HSE06 ΔSCF on r2SCAN+rVV10 geometries predicts that a surface Ga atom (bonded to 3 O, and to O of the adsorbate; 0.1 Å below the adsorbate-free surface's top heavy atom) beside the adsorbed product of the step H2O → OH* + H* (H2O dissociates at a bond to H) on pristine (010) facet of β-phase Ga2O3 (adsorbed at a surface density of 0.73 × 10¹⁴ per cm²) (remark: its lab check passed, but had no case like this; the surface is metastable, as it has a lower form; its calibration, in a metal, may not carry over; the product may have lower forms) has an EB(Ga 2p3/2) (adsorbate-free surface E_vac = 0, calibrated to one experimental line) of 1123.98 eV.